With harmonic transition-state theory on r²SCAN+rVV10//rev-vdW-DF2, we obtain for the H-transfer step from adsorbed CCCH$_{2}$O to the Ir(100) surface, CCCH$_{2}$O* → CCCHO* + H* (remark: the same calculation in rev-vdW-DF2 missed its lab check on barriers) a base-10 logarithm of the forward reaction rate constant in s⁻¹ at 200 °C of 4.3, a base-10 logarithm of the forward reaction rate constant in s⁻¹ at 300 °C of 5.8, a base-10 logarithm of the forward reaction rate constant in s⁻¹ at 400 °C of 6.9 and a log10(k$_{rev}$/s⁻¹) at 300 °C, per site at unit coverages of 0.5. With harmonic transition-state theory on optB88-vdW//rev-vdW-DF2, we obtain for AlH(CH$_{3}$)Cl(ads) → Al(CH$_{3}$)Cl(ads) + H(ads) on Al-terminated Ni$_{2}$Al$_{3}$(10-11) (remark: the same calculation in rev-vdW-DF2 missed its lab check on barriers) a base-10 logarithm of the forward reaction rate constant in s⁻¹ at 200 °C of 8.6, a base-10 logarithm of the forward reaction rate constant in s⁻¹ at 300 °C of 9.4, a base-10 logarithm of the forward reaction rate constant in s⁻¹ at 400 °C of 9.9, a log10(k$_{rev}$/s⁻¹) at 300 °C, per site at unit coverages of 10.9 and a log₁₀ of the surface reaction probability per collision from the gas phase at 300 °C of 0.0. Calculations on the decomposition CH$_{3}$OH* → CH$_{3}$* + OH* at 2.3 (EtCp) nm⁻² precoverage on Mo(110) (lateral cell area: 1.75 nm²) with harmonic transition-state theory on RPBE//rev-vdW-DF2 (remark: the reactant is unbound in this method, so this means little) yield a base-10 logarithm of the forward reaction rate constant in s⁻¹ at 200 °C of -2.7, a base-10 logarithm of the forward reaction rate constant in s⁻¹ at 300 °C of -0.1 and a base-10 logarithm of the forward reaction rate constant in s⁻¹ at 400 °C of 1.8. With harmonic transition-state theory on r²SCAN+rVV10//rev-vdW-DF2, we obtain for the reaction Rh(CH2CHCH2)(CO)2* + H* → Rh(CO)2* + CH3CHCH2* on Si-terminated MnP-type RhSi(011) (axes b < a < c) precovered with 12.6 H per nm² (1.58 nm² cell) (remark: the same calculation in rev-vdW-DF2 missed its lab check on clean surfaces' barriers; the layer rearranges into a higher form than its reference, and a lower one may exist; the barrier may be too low, as DFT didn't follow the whole path; DFT didn't follow the whole path; may be too fast, as any rise to the separated fragments isn't counted) a log10 of the forward rate constant in site⁻¹ s⁻¹ at 200 °C and unit coverages of 1.6, a log10 of the forward rate constant in site⁻¹ s⁻¹ at 300 °C and unit coverages of 3.7 and a log10 of the forward rate constant in site⁻¹ s⁻¹ at 400 °C and unit coverages of 5.2.